Task: estimate the TM result for tetragonal NiCu2In (P4/mmm).
Answer: density of electronic states g(E) within roughly 0.2 eV on either side of the Fermi level 0.478 states/eV per atom and Fermi-surface average of v_F 5.980 10⁵ m/s

Q: What does r2SCAN give for orthorhombic ordered Sn0.2Si0.8 (Imma) (constrained to the GeSi4 lattice)?
A: The density of electronic states g(E) within roughly 0.2 eV on either side of the Fermi level is 0.087 states/eV per atom.

Task: estimate the HSEsol result for tetragonal Mg6ZnGa (I4/mmm).
Answer: density of electronic states g(E) within roughly 0.2 eV on either side of the Fermi level 0.330 states/eV per atom

Q: What does LAK give for tetragonal Hg5Cu (P4/mmm)?
A: The density of electronic states g(E) within roughly 0.2 eV on either side of the Fermi level is 0.307 states/eV per atom.

Q: What does r2SCAN+SOC give for Ta3NbAsN3 (Cm)?
A: The density of electronic states g(E) within roughly 0.2 eV on either side of the Fermi level is 0.063 states/eV per atom.

Q: What does HSE06 give for tetragonal BaMn2Sn2 (I4/mmm)?
A: The density of electronic states g(E) within roughly 0.2 eV on either side of the Fermi level is 0.123 states/eV per atom and the highest spin magnetic moment among all atomic sites is 4.541 Bohr magnetons.

Task: estimate the r2SCAN-L result for tetragonal ordered Ti0.5Zr0.5TaGe (I4mm).
Answer: density of electronic states g(E) within roughly 0.2 eV on either side of the Fermi level 0.510 states/eV per atom

Task: estimate the N12-SX result for cubic Sc3WO (Pm-3m).
Answer: density of electronic states g(E) within roughly 0.2 eV on either side of the Fermi level 0.528 states/eV per atom

Task: estimate the PBEsol+U result for tetragonal NdIrSi3 (I4mm) (constrained to the NdCoSi3 lattice).
Answer: density of electronic states g(E) within roughly 0.2 eV on either side of the Fermi level 0.311 states/eV per atom, degree of spin polarisation around E_F 6.95 % and highest spin magnetic moment among all atomic sites 2.866 Bohr magnetons

Q: What does PBEsol+SOC give for monoclinic Co5Ir (C2/m)?
A: The density of electronic states g(E) within roughly 0.2 eV on either side of the Fermi level is 1.337 states/eV per atom, the highest spin magnetic moment among all atomic sites is 1.621 Bohr magnetons and the highest atom-resolved orbital moment m_L in absolute value is 0.087 Bohr magnetons.

Q: What does TPSS give for cubic ordered NiGa0.5Al0.5 (Fm-3m)?
A: The density of electronic states g(E) within roughly 0.2 eV on either side of the Fermi level is 0.420 states/eV per atom and the Fermi-surface average of v_F is 7.241 10⁵ m/s.

Q: What does LDA give for tetragonal Ag4NiAu (P4/mmm)?
A: The density of electronic states g(E) within roughly 0.2 eV on either side of the Fermi level is 0.430 states/eV per atom.

Q: What does HSE06 give for tetragonal MgYPt2 (P4/mmm)?
A: The density of electronic states g(E) within roughly 0.2 eV on either side of the Fermi level is 0.230 states/eV per atom, the Fermi-surface average of v_F is 8.763 10⁵ m/s, the polycrystalline shear modulus in the Voigt-Reuss-Hill approximation is 45.33 GPa, the modulus of elasticity (Hill average) is 120.9 GPa, the stiffness matrix element C11 is 162.7 GPa and the stiffness matrix element C12 is 108.8 GPa.

Q: What does r2SCAN give for CoNi2IrAl4 (Pmmm)?
A: The density of electronic states g(E) within roughly 0.2 eV on either side of the Fermi level is 0.449 states/eV per atom.

Q: What does r2SCAN give for Al3BN2Sb2 (Cm)?
A: The density of electronic states g(E) within roughly 0.2 eV on either side of the Fermi level is 0.206 states/eV per atom.

Q: What does r2SCAN+rVV10 give for trigonal CaAl2Ge2 (P-3m1)?
A: The density of electronic states g(E) within roughly 0.2 eV on either side of the Fermi level is 0.067 states/eV per atom.